Computed values

[r²SCAN + Kubo-Greenwood on PBEsol geometries] RhSi (rhodium monosilicide) (Pnma, No. 62), randomly distributed Si vacancies, mean over directions with stationary atoms, defect-to-lattice-site ratio 3.0:100, or 6% of the silicon positions (remark: not checked against measurements; may be somewhat high, as the method gives the perfect crystal a resistivity too; the host has few or slow carriers, so it may be off severalfold): residual electrical resistivity = 161 μΩ-cm, residual electrical resistivity normalized by defect concentration = 54 μΩ cm per % of sites
[GGA-PBEsol] tetragonal P42/nmc phase of HfO2 with 50% Zr on cation sites, the dopants filling neighbouring cation planes one after another, planes normal to the polar phase's c axis, unstrained Hf16Zr16O64 supercell (remark: not checked against measurements): average high-frequency dielectric constant ε∞ = 5.38
[transition-state theory on r²SCAN+rVV10] α-cristobalite SiO2(101) at a single-silanol coverage of 4.9 groups/nm², etch step (*O)3HfF + HCl(g) → (*O)2HfClF···*OH (HCl adding across the Hf-O back bond; Hf in place of the reacting Si atom), lateral cell size: 1.63 nm² (remark: this method missed its lab check on barriers): base-10 logarithm of the reaction rate in s⁻¹ per unoccupied site, starting from the gaseous reactant at 1 Torr and 600 °C = 4.0
[r²SCAN] Ta (tantalum metal) (Im-3m, No. 229), under uniaxial compression along [100], all other stress components relaxed: deformation energy (0.8% compressive strain) = 0.5 meV atom⁻¹, deformation energy (2% compressive strain) = 3.3 meV atom⁻¹, deformation energy (4% compressive strain) = 13.6 meV atom⁻¹, deformation energy (5% compressive strain) = 21.3 meV atom⁻¹, deformation energy (5.5% compressive strain) = 25.9 meV atom⁻¹, deformation energy (6% compressive strain) = 29.9 meV atom⁻¹
[r²SCAN-D4//ωB97X-D3(BJ)] the gas-phase ligand exchange WOCl4 + Al(C2H5)3 → WO(C2H5)Cl3 + Al(C2H5)2Cl (remark: not checked against measurements): enthalpy change of the reaction at 298 K = -81.0 kJ mol⁻¹
[LC-ωPBE-D3(BJ)/SMD//B3LYP-D4] aqueous cleavage of the Si-O bond of Si(CH(CH3)2)(OH)2-OSiH3 (a cluster model of a low-k film or a silane's monolayer) by water, extra explicit H2O: 3, medium: pure water, mechanism: associative (remark: this method missed its lab check): ΔGRC relative to isolated reactants (T = 25 °C) = 12.9 kJ mol⁻¹, Gibbs free energy of the intermediate (adduct) relative to the separated reactants at 25 °C = 112.8 kJ mol⁻¹, product-complex free energy at 25 °C, referenced to the free reactants = 32.2 kJ mol⁻¹
[rev-vdW-DF2//r²SCAN+rVV10] H-covered GaN(0001), reaction NH3(g) + H* → NH2* + H2(g) (exchange with a surface group; the molecule's H atom bonds to the surface group's H atom, and the rest of the molecule stays on the surface) at a surface Ga atom, H on three top atoms in four, 1.05 nm² cell (remark: not checked against measurements): forward reaction barrier from the adsorbed state = 1.59 eV, ETS − E(separated reactants) = -0.19 eV, backward barrier from the adsorbed products = 0.39 eV
[DLPNO-CCSD(T)/CBS//B3LYP-D4 plus ωB97M-V/SMD solvation] the aqueous cleavage of the Si-C bond of Si(CH3)2(OH)-CH3 (a cluster model of a low-k organosilicate) by OH⁻, 3 further explicit waters, etchant at 1 mol/L, direct path with no adduct (remark: this method missed its lab check; B3LYP-D4 and ωB97M-V disagree, so the saddle may be misplaced): activation free energy at 25 °C (largest rise from the reactants or any earlier minimum) = 145.5 kJ mol⁻¹, log₁₀(k_TST/s⁻¹) per bond (25 °C, [etchant] = 1 M) = -12.7
[ωB97M-V//ωB97X-D3(BJ)] gas-phase dissociation Al(iPr)Cl2⁻ → Al(iPr)Cl⁻ + Cl (remark: not checked against measurements): D(0 K) = 4.29 eV
[HSE] dual cation-doped m-Hf0.5Zr0.5O2 (P21/c) with La on 6.25% and Si on 3.12% of cation sites and charge-compensating vacancies on 1.56% of O sites, 0 GPa, Zr15Hf14La2SiO63 quasirandom supercell, single configuration (remark: not checked against measurements): pseudocubic lattice parameter, shortest axis = 5.191 Å, median of the three pseudocubic lattice parameters = 5.200 Å, largest pseudocubic lattice parameter = 5.364 Å
[rev-vdW-DF2] surface dissociation step CCCC(ad) → 2 C2(ad) on CoAl(110), Al/Co termination (remark: not checked against measurements; the program warned about an electronic state): reaction energy at infinite separation of the adsorbed species = 0.41 eV
[r²SCAN on r²SCAN+rVV10 geometries] clean Ru(0001), adsorbed product of the step Cu(acac)2 → Cu(acac)* + acac*, surface concentration Γ = 0.99 nm⁻² (remark: the product may have lower forms): work function of the adsorbate-covered surface = 3.48 eV